First-principles data

With r2SCAN+rVV10, we obtain for the reaction Hf(NO3)4 → Hf(NO3)3* + NO3* at a full inhibitor layer of aniline (bound by aniline + OH* → C6H6N* + H2O; 4.2 per nm²), less one molecule per cell, on amorphous HfO2 with 6.7 OH per nm² (1.19 nm² cell) (remark: not checked against measurements; one patch of a glass that a learned potential made) a reaction energy (from the separated reactants to the adsorbed products) of -0.91 eV.